First-principles data

HSE06 hybrid DFT gives Nb$_2$Sr$_3$O$_8$ (space group R$\bar{3}$m) a calculated lowest direct bandgap of 5.86 eV and a calculated energy gap including spin-orbit interaction of 5.83 eV.